DFT results

At the LDA level, an atomically thin sheet of Si2Se in Cmcm, no. 63 (layer count 1) shows a valence band maximum below the vacuum level of 4.77 eV.
According to PBEsol, the (110) surface plane of SrAsH in P2_1/m, no. 11 (d_slab = 15.8 Å) has a valence band maximum below the vacuum level of 3.58 eV.
According to HSE06+D3(BJ), an atomically thin sheet of ordered In0.875Ga0.125Se0.625S0.375 in Pm, no. 6 (number of layers: 2) (remark: doubtful) has a valence band maximum below the vacuum level of 6.13 eV.
At the HSE06 level, the (110) surface of Mg2STe in I-42d (6.4 Å film) shows a valence band maximum below the vacuum level of 6.18 eV.
According to HSE12, the (100) surface of SrLaGaO4 in I4mm (3.8 Å film) has a valence band maximum below the vacuum level of 5.73 eV.
According to HSE06, the (100) surface plane of Na2CdTiO4 in I-4, no. 82 (d_slab = 12.7 Å) has a valence band maximum below the vacuum level of 6.91 eV.
At the PBEsol level, the (100) surface plane of ordered In0.4Al0.6P0.4As0.6 in Imm2, no. 44 (d_slab = 4.1 Å) shows a valence band maximum below the vacuum level of 5.26 eV.
According to LDA, the (100) surface of BaMg2O3 in Immm (3.5 Å film) has a valence band maximum below the vacuum level of 4.62 eV.